Calculated properties

Formula; Symmetry; System; Functional; Remark; Result
bare Cu2O(111) surface; -; "C atom (in C13H17HfO; bonded to 3 H and O) of reacted Hf(MeCp)2Me(OMe) (split into C13H17HfO (on O) and CH3 (on Cu)), coverage 0.81 per nm²"; HSE06 ΔSCF on r²SCAN+rVV10 geometries; "not checked against measurements; another termination may be more stable; the surface is metastable, as it has a lower form; includes a rearrangement of the slab; other products may be lower"; core-level C 1s binding-energy shift (relative to C bonded to 3 H and O in gaseous Hf(MeCp)2Me(OMe)) -0.26 eV
bare anatase TiO2(101); -; ordered monolayer of the phosphonic acid C12H24F3O3P (R-PO(OH)2 → RPO3H* + H*, R = 12,12,12-trifluorododecyl, H* on a surface anion), 3.88 molecules per nm², 3 per cell; rev-vdW-DF2; "this kind of calculation missed its lab check; such changes were mostly too negative; protons moved, so the layer isn't quite the equation's product"; change in work function on coating (the step in the vacuum level, with no band bending) -0.43 eV
hydroxylated monoclinic HfO2 (001) with a bridging OH density of 7.6 nm⁻²; -; reaction O-H* + BCl3 → O-BCl2* + HCl (first ligand exchange), 1.06 nm² cell; r²SCAN+rVV10; not checked against measurements; "adsorption energy before reaction (negative if bound) -2.04 eV; reaction energy (from the separated reactants to the separated products) -1.62 eV; reaction energy (from the separated reactants to the adsorbed products, before desorption) -2.17 eV; desorption energy of the gaseous product 0.55 eV"
polar Pca2₁ ZrO2 with cation-site fractions of 12.5% La and 6.25% W; -; stress-free, one quasi-random Zr26La4W2O64 cell, uniform polarization reversal through the tetragonal structure; PBEsol; "not checked against measurements; the tetragonal structure is distorted"; "energy of the reversed state relative to the start, with the dopants left in place -9.0 meV per formula unit; spontaneous polarization (half the charge switched along c) 40.1 μC/cm²"
rock-salt MgO with 1 Cd for Mg in 16 formula units; -; stress-free, space group Im-3m, pseudocubic axes a ≤ b ≤ c; PBEsol; the same calculation in r2SCAN+rVV10 missed its lab check; "soft-mode frequency along a 326 cm-1; soft-mode frequency along b 326 cm-1; soft-mode frequency along c 326 cm-1; soft-mode share of the ionic permittivity along a 0.32; soft-mode share of the ionic permittivity along b 0.32; soft-mode share of the ionic permittivity along c 0.32"
IrSi; Pnma; Ir migration by the vacancy mechanism, self-diffusion, axes b < a < c; r2SCAN; "not checked against measurements; an upper bound; activation energies built on it missed their lab check"; migration barrier (in all three dimensions) 2.95 eV
shorted FeCAP made of (001)-oriented Pca21 Hf0.5Zr0.5O2 and (100)-oriented, oxygen-terminated RuO2 electrodes; -; 8 cation planes thick, ordered alloy, rutile RuO2 strained to fit the film, abrupt single-domain model, polarization counted from cubic fluorite, with 1/2 H added for each outermost cation at its top interface, polarized toward the top interface; PBEsol on r²SCAN+rVV10 geometries; "not checked against measurements; an electrode reconstructed; an energy is sensitive to spin; the reference film became distorted at an interface; includes any change in the interface's reconstruction"; energy change from the stoichiometric interface (relative to H2 at 0 K, uncorrected) -0.77 eV per H added
HfSiO4; I41/amd; Cu on Hf's site, charge -1, spin 1, about C2v symmetry, nucleus: Cu with 6 O at 1.99 to 2.18 Å, part of the defect and with the most spin; HSE06; not checked against measurements; "quadrupole coupling eQVzz/h of ⁶³Cu -3.48 MHz; field-gradient asymmetry η 0.89"
amorphous 5:1:6 indium-gallium-zinc oxide; -; "Ga atom (bonded to 4 O; 2.41 Å from the defect) at an O vacancy (charge +2; the missing O was bonded to 1 In, 1 Ga and 2 Zn; nearest metals Zn at 1.9 Å, Zn at 2.2 Å, Ga at 2.4 Å, In at 2.6 Å and Zn at 3.1 Å)"; HSE06 on r²SCAN geometries; "such values missed their lab check; a learned potential made the glass"; quadrupole coupling C_Q of ⁷¹Ga 12.2 MHz
adsorbed CH3I on the Al-terminated ZrAl3(110) slab in the D0₂₃ structure; -; -; rev-vdW-DF2; this method missed its lab check on binding energies; "harmonic free energy of adsorption at 10 Pa (200 °C) 0.58 eV; harmonic free energy of adsorption at 10 Pa (300 °C) 0.79 eV; harmonic free energy of adsorption at 10 Pa (400 °C) 1.00 eV"
gas-phase dissociation CoCp(SMe2) → CoCp + Me2S; -; -; B2GP-PLYP-D3(BJ)//ωB97X-D3(BJ); not checked against measurements; bond dissociation energy at 0 K 1.53 eV
the reaction Ru(dmbd)(CO)3* → Ru(dmbd)(CO)2* + CO* on Ru(10-15) precovered with 1.2 dmbd per nm²; -; 1.69 nm² cell, dmbd: 2,3-dimethylbutadiene; rev-vdW-DF2; "this method missed its lab check on clean surfaces' barriers; only an estimate, as no saddle converged"; energy of the transition state relative to the gas-phase reactant -3.97 eV